Simulation summary

ωB97M-V//ωB97X-D3(BJ) predicts that the gas-phase dissociative ionization e⁻ + SnCl3(NEtMe) → SnCl3 + NEtMe⁺ (rearranged) + 2 e⁻ (remark: not checked against measurements) has a thermodynamic energy threshold E_thr at 0 K of 7.68 eV.
r²SCAN-D4//ωB97X-D3(BJ) gives the gas-phase dissociative ionization e⁻ + BF3(py) → BF3⁺ + pyridine + 2 e⁻ (py: pyridine) (remark: not checked against measurements) a thermodynamic energy threshold E_thr at 0 K of 15.85 eV.
CCSD(T)//ωB97X-D3(BJ) predicts that the reaction GaH2F(g) + e⁻ → GaHF⁻(g) + H(g) (remark: not checked against measurements) has a thermodynamic energy threshold E_thr at 0 K of 1.65 eV.
B2GP-PLYP-D3(BJ)//ωB97X-D3(BJ) predicts that the gas-phase dissociative ionization e⁻ + InI2 → InI⁺ + I + 2 e⁻ (remark: not checked against measurements) has a thermodynamic energy threshold E_thr at 0 K of 9.74 eV.
ωB97M-V//ωB97X-D3(BJ) predicts that electron-impact cracking of GaH2(PH3) gas to GaH(PH3)⁺ + H + 2e⁻ (remark: not checked against measurements) has a thermodynamic energy threshold E_thr at 0 K of 9.19 eV.
B2GP-PLYP-D3(BJ)//ωB97X-D3(BJ) gives the gas-phase ion-pair formation e⁻ + AuMe(PMe3) → AuMe⁻ + PMe3⁺ + e⁻ (remark: not checked against measurements) a thermodynamic energy threshold E_thr at 0 K of 9.23 eV.
r²SCAN-D4//ωB97X-D3(BJ) gives gas-phase dissociative attachment (e + CF3CH2 → CH2⁻ + CF3) (parent molecule: 2,2,2-trifluoroethyl radical) (remark: not checked against measurements) a thermodynamic energy threshold E_thr at 0 K of 3.83 eV.
CCSD(T)//ωB97X-D3(BJ) predicts that electron-induced dipolar dissociation (DD) of an isolated ZrCl molecule into Zr⁺ and Cl⁻ (remark: not checked against measurements; a ground state's spin is unsure; an atom's spin-orbit lowering may be too small) has a thermodynamic energy threshold E_thr at 0 K of 7.58 eV.
PBE0-D3(BJ)//ωB97X-D3(BJ) predicts that the gas-phase dissociative ionization e⁻ + P(NMe2)3 → P(NMe2)2 + NMe2⁺ + 2 e⁻ (remark: not checked against measurements; a ground state's spin is unsure; the ion is taken intact, though it has a lower isomer) has a thermodynamic energy threshold E_thr at 0 K of 11.46 eV.
r²SCAN-D4//ωB97X-D3(BJ) gives the gas-phase dissociative electron attachment e⁻ + Ru(acac) → Ru⁻ + acac (acac: acetylacetonato) (remark: not checked against measurements; a ground state's spin is unsure; an atom's spin-orbit lowering may be too small) a thermodynamic energy threshold E_thr at 0 K of 2.57 eV.
r²SCAN-D4//ωB97X-D3(BJ) predicts that the gas-phase dissociative ionization e⁻ + NMe2Pr → CH3NCH2CH2CH3⁺ (rearranged) + CH3 + 2 e⁻ (parent molecule: N,N-dimethylpropylamine) has a thermodynamic energy threshold E_thr at 0 K of 8.10 eV.
ωB97M-V//ωB97X-D3(BJ) gives the gas-phase DEA channel GeH(OH) + e⁻ → GeH⁻ + OH (remark: not checked against measurements) a thermodynamic energy threshold E_thr at 0 K of 3.19 eV.
PBE0-D3(BJ)//ωB97X-D3(BJ) gives the gas-phase dissociative electron attachment e⁻ + SnH2Ph → SnHPh⁻ + H (remark: not checked against measurements) a thermodynamic energy threshold E_thr at 0 K of 0.64 eV.
CCSD(T)//ωB97X-D3(BJ) predicts that the gas-phase dissociative ionization e⁻ + InH2(iPr) → InH(iPr)⁺ + H + 2 e⁻ (remark: not checked against measurements) has a thermodynamic energy threshold E_thr at 0 K of 9.04 eV.
B2GP-PLYP-D3(BJ)//ωB97X-D3(BJ) predicts that the gas-phase ion-pair formation e⁻ + InMe2(OMe) → InMe(OMe)⁺ + CH3⁻ + e⁻ (remark: not checked against measurements) has a thermodynamic energy threshold E_thr at 0 K of 9.14 eV.
CCSD(T)//ωB97X-D3(BJ) predicts that the gas-phase ion-pair process e⁻ + HN3 → N2⁺ + NH⁻ + e⁻ (parent molecule: hydrazoic acid) (remark: not checked against measurements) has a thermodynamic energy threshold E_thr at 0 K of 15.78 eV.
CCSD(T)//ωB97X-D3(BJ) gives the reaction SiCl2(CO)(g) + e⁻ → SiCl(CO)⁻(g) + Cl(g) (remark: not checked against measurements) a thermodynamic energy threshold E_thr at 0 K of 2.13 eV.
PBE0-D3(BJ)//ωB97X-D3(BJ) gives the gas-phase ion-pair formation e⁻ + ZrMe(OMe) → Zr(OMe)⁺ + CH3⁻ + e⁻ (remark: not checked against measurements; a ground state's spin is unsure) a thermodynamic energy threshold E_thr at 0 K of 8.82 eV.
r²SCAN-D4//ωB97X-D3(BJ) gives the gas-phase dissociative ionization e⁻ + SiMe2F → SiMeF + CH3⁺ + 2 e⁻ (remark: not checked against measurements) a thermodynamic energy threshold E_thr at 0 K of 12.63 eV.
ωB97M-V//ωB97X-D3(BJ) gives the gas-phase dissociative electron attachment e⁻ + ZrCl2(NH2) → ZrCl(NH2) + Cl⁻ (remark: not checked against measurements; a ground state's spin is unsure) a thermodynamic energy threshold E_thr at 0 K of 1.87 eV.
ωB97M-V//ωB97X-D3(BJ) predicts that the gas-phase dissociative electron attachment e⁻ + SiMe2(CF3) → SiMe2⁻ + CF3 (remark: not checked against measurements) has a thermodynamic energy threshold E_thr at 0 K of 2.32 eV.
ωB97M-V//ωB97X-D3(BJ) gives the gas-phase ion-pair formation e⁻ + PhPO3H2 → C6H6O2P⁺ (SMILES O=[P](O)c1ccccc1) + OH⁻ + e⁻ (parent molecule: phenylphosphonic acid) (remark: not checked against measurements) a thermodynamic energy threshold E_thr at 0 K of 10.21 eV.
r²SCAN-D4//ωB97X-D3(BJ) predicts that the gas-phase dissociative electron attachment e⁻ + SnMe2(vinyl) → SnMe2⁻ + C2H3 (remark: not checked against measurements) has a thermodynamic energy threshold E_thr at 0 K of 1.08 eV.
B2GP-PLYP-D3(BJ)//ωB97X-D3(BJ) predicts that the gas-phase ion-pair formation e⁻ + P(NMe2)3 → P(NMe2)2⁺ + NMe2⁻ + e⁻ (remark: not checked against measurements) has a thermodynamic energy threshold E_thr at 0 K of 7.85 eV.
PBE0-D3(BJ)//ωB97X-D3(BJ) predicts that the gas-phase dissociative ionization e⁻ + Ir(dmae) → Ir + dmae⁺ (rearranged) + 2 e⁻ (dmae: 2-dimethylaminoethoxo) (remark: not checked against measurements) has a thermodynamic energy threshold E_thr at 0 K of 8.18 eV.
B2GP-PLYP-D3(BJ)//ωB97X-D3(BJ) predicts that the gas-phase dissociative ionization e⁻ + NbCl4(SMe) → NbCl4⁺ + SMe + 2 e⁻ (remark: not checked against measurements) has a thermodynamic energy threshold E_thr at 0 K of 9.92 eV.
CCSD(T)//ωB97X-D3(BJ) predicts that the gas-phase dissociative ionization e⁻ + Zn(MeCp) → Zn + MeCp⁺ + 2 e⁻ (remark: not checked against measurements; a ground state's spin is unsure) has a thermodynamic energy threshold E_thr at 0 K of 8.95 eV.
PBE0-D3(BJ)//ωB97X-D3(BJ) predicts that the gas-phase dissociative electron attachment e⁻ + PH2(NEtMe) → PH(NEtMe)⁻ + H (remark: not checked against measurements) has a thermodynamic energy threshold E_thr at 0 K of 2.34 eV.
B2GP-PLYP-D3(BJ)//ωB97X-D3(BJ) gives the gas-phase dissociative ionization e⁻ + Ge(SH)2 → Ge(SH) + SH⁺ + 2 e⁻ (remark: not checked against measurements) a thermodynamic energy threshold E_thr at 0 K of 13.56 eV.
r²SCAN-D4//ωB97X-D3(BJ) predicts that the gas-phase dissociative ionization e⁻ + MeOCH2CH2OMe → CH3OCHCH2OCH3 + H⁺ + 2 e⁻ (parent molecule: 1,2-dimethoxyethane) has a thermodynamic energy threshold E_thr at 0 K of 17.35 eV.
PBE0-D3(BJ)//ωB97X-D3(BJ) gives the gas-phase ion-pair formation e⁻ + AlCl2(dmp) → AlCl(dmp)⁺ + Cl⁻ + e⁻ (dmp: 3-dimethylaminopropyl) (remark: not checked against measurements) a thermodynamic energy threshold E_thr at 0 K of 7.09 eV.
r²SCAN-D4//ωB97X-D3(BJ) gives the gas-phase dissociative electron attachment e⁻ + ZrCl3(OEt) → ZrCl2(OEt)⁻ + Cl (remark: not checked against measurements) a thermodynamic energy threshold E_thr at 0 K of 4.30 eV.